HSE06 hybrid DFT predicts that a Hg3STe2(100) slab (space group No. 36) (film 6.7 angstroms in thickness) has a valence band maximum below the vacuum level of 5.86 eV.
N12 predicts that an In4N3As(11-20) slab (space group No. 156) (film 5.5 angstroms in thickness) has a valence band maximum below the vacuum level of 4.70 eV.